{"formula": "amorphous HfO2 with 6.7 OH per 100 Å² of surface", "case": "reaction Si(nPr)(OMe)3 → Si(nPr)(OMe)2* + OMe* (with further changes of bonds; Si(nPr)(OMe)3 = trimethoxy(propyl)silane), slab cell with a surface area of 1.19 nm²", "xc": "ωB97M-V//r2SCAN+rVV10", "remark": "not checked against measurements; one patch of a glass that a learned potential made; other bonds change too", "reaction energy (from the separated reactants to the adsorbed products) [eV]": -1.96}
{"formula": "Ru + W system (two neutral atoms in free space)", "case": "putative electronic ground state", "xc": "scalar-relativistic r2SCAN", "highest occupied orbital energy (0.35 Å apart) [eV]": -3.54, "highest occupied orbital energy (0.4 Å apart) [eV]": -3.44, "highest occupied orbital energy (0.45 Å apart) [eV]": -3.50, "highest occupied orbital energy (0.5 Å apart) [eV]": -3.55, "highest occupied orbital energy (0.6 Å apart) [eV]": -2.54, "highest occupied orbital energy (0.7 Å apart) [eV]": -4.23}
{"formula": "zinc-blende GaAs", "sg": "F-43m", "case": "Zr on Ga's site", "xc": "G0W0@r2SCAN + r2SCAN relaxation energies", "remark": "spin-orbit coupling matters here, and is left out; less sure for a partly filled d or f shell; not converged with the cell's size; not checked against measurements", "transition level above valence band (+1/0) [eV]": 1.22}
{"formula": "Al", "sg": "Fm-3m", "case": "Ta_Al at the (111) CTB", "xc": "r2SCAN (VASP)", "Bader charge of Ta (on the site nearest the fault plane) [e]": -0.9, "shortest Ta-Al distance (on the site nearest the fault plane) [Å]": 2.812, "displacement of Ta off its site (on the site nearest the fault plane) [Å]": 0.00, "Bader charge of Ta (far from the fault) [e]": -0.9, "shortest Ta-Al distance (far from the fault) [Å]": 2.808, "displacement of Ta off its site (far from the fault) [Å]": 0.00}